When S in an interstitial position in cubic Nb in Im-3m is calculated with GGA-PBEsol (remark: not checked against measurements), the formation energy relative to that of S's most stable site is 0.00 eV.
When S on Ni's site in NiSi in Pnma is calculated with GGA-PBEsol (remark: not checked against measurements), the formation energy relative to that of S's most stable site (extreme Ni-rich limit, where a native defect costs no energy) is 3.62 eV, the formation energy relative to that of S's most stable site (extreme Si-rich limit, where a native defect costs no energy) is 0.00 eV and the formation energy relative to that of S's most stable site (chemical potentials midway between their two extremes) is 1.56 eV.